Simulation summary

formula, space group, case, method, calculated band gap E_g [eV]
Zn₃CaSeTe₃, R3m, +0.8% biaxial strain in the (0001) plane, HSEsol, 2.06
VZrCN, P4/nmm, -, HISS+SOC, 0.00
CuIr₇, Fm3̄m, -, OFR2, 0.00
AlIn₂P₂As, P3m1, +0.5% biaxial strain in the (0001) plane, DFT-LDA, 0.76